First-principles data

[r²SCAN+rVV10] tetragonal (P42/nmc) phase of HfO2 doped with Cr on 12.5% of cation sites, with 3.12% of the O sites vacant for charge compensation, zero pressure, one Hf28Cr4O62 SQS (remark: not checked against measurements; the tetragonal cell is distorted, and is tetragonal only on average): mean optical dielectric constant = 4.85